crystal	symmetry	case	functional	remark	result
SnWS₂Se₂	R3m	P = 1.5 GPa	rev-vdW-DF2	-	calculated band gap 0.0 eV
GaBN₂	P3m1	-1% (0001) biaxial strain	MVS	-	hole mass (harmonic mean over directions) 0.697 m_e
AlZr₃N	Cmcm	uniaxially strained by -1.5% along [001]	DFT-PBEsol	-	volume 17 Å³/atom
Cu2ZnGa2S5	Cm	+2.4% biaxial strain in the (010) plane	DFT (r2SCAN)	-	volume 19 Å³/atom
Ge₃SeTe₂	P3m1	-	DFT-PBEsol	doubtful	hole mass (harmonic mean over directions) 0.078 m_e
C₉H₆AuClN₃PS₃	P-1	P = 4 GPa	HSE06+D3	-	calculated smallest direct gap 3.759 eV; hole mass (harmonic mean over directions) 1.503 m_e
Zr₂TiS₅Se	Cm	-	PBE0	-	onset of strong absorption (10 per μm) 2.515 eV; reflectance at 589 nm 30.35 %; refractive index at 589 nm 3.454; extinction coefficient at 589 nm 0.021; refractive index at 193 nm 2.423; extinction coefficient at 193 nm 1.528
Bi₃Ba₄LiO₁₂	Im-3m	-	DFT (r2SCAN)	-	formation energy -2.0 eV/atom
Re₄NbTa₂	C2/m	-	DFT (LDA)	-	density of states within about 0.2 eV of the Fermi level 0.639 states/eV per atom
La4ZnAg2Ga	R3m	R3m order with 25% unlike pairs	BEEF-vdW	doubtful: it includes the strain energy of another functional's geometry	energy relative to the R-3m order with 100% unlike pairs -9.370 meV/atom
Ta4RhFe3	P4/mmm	-	hybrid DFT (HSE06)	doubtful	volume 15 Å³/atom
NiPdFeV	P2/m	-	DFT-PBEsol	-	Poisson's ratio (Hill average) 0.294; longitudinal speed of sound in a polycrystal 6.033 km/s; transverse speed of sound in a polycrystal 3.260 km/s; elastic Debye temperature 469.7 K